DFT results

hexagonal S4 Ta1 W1 (No. 187), +1.5% (0001) biaxial strain | PBE+D3(BJ) | (0001) out-of-plane strain -0.330 %
trigonal Mo1 Se1 Te1 (No. 164), +2.4% (0001) biaxial strain | rev-vdW-DF2 | (0001) out-of-plane strain -1.184 %
Ga3Al3As5Sb (P3m1), +1% biaxial strain in the (0001) plane | PBEsol | (0001) out-of-plane strain -0.499 %
trigonal C2 Si1 Ta1 (No. 156), +1.2% (0001) biaxial strain | PBEsol | (0001) out-of-plane strain -0.652 %
rhombohedral C5 Ti8 (No. 166), +1% (0001) biaxial strain | PBEsol | (0001) out-of-plane strain -0.557 %
rhombohedral Ge1 Si2 Sn2 (No. 160), +2% (0001) biaxial strain | PBEsol | (0001) out-of-plane strain -0.887 %
rhombohedral Al5 As2 P3 (No. 160), +1.5% (0001) biaxial strain | PBEsol | (0001) out-of-plane strain -0.807 %
wurtzite gallium mononitride, +0.75% (0001) biaxial strain | PBEsol | (0001) out-of-plane strain -0.357 %